Calculated properties

* LaYPt4Ni6 (Immm): r2SCAN+rVV10 (remark: doubtful: it includes the strain energy of another functional's geometry) energy of mixing from YPt2Ni3 and LaPt2Ni3 in the P6/mmm structure 4.102 meV/atom